With DFT-r2SCAN, we obtain for LiSrMgSn2 in I-4m2 an imaginary dielectric function ε2 (interband only) at 3 eV of 12 and an imaginary dielectric function ε2 (interband only) at 5 eV of 6.5. With DFT-r2SCAN, we obtain for Y2HfP3 in I4/mmm an imaginary dielectric function ε2 (interband only) at 0.5 eV of 4.6, an imaginary dielectric function ε2 (interband only) at 0.75 eV of 3.1, an imaginary dielectric function ε2 (interband only) at 1 eV of 2.4, an imaginary dielectric function ε2 (interband only) at 1.25 eV of 4.6, an imaginary dielectric function ε2 (interband only) at 1.5 eV of 6.1 and an imaginary dielectric function ε2 (interband only) at 2 eV of 7.4.